Simulation summary

Within r²SCAN+D4, HP₂O₂F₃ (P1̄, no. 2) is found to have a volume per atom of 13.8 Å³/atom.
Within PBE, CrB-type YSi is found to have a volume per atom of 21.7 Å³/atom.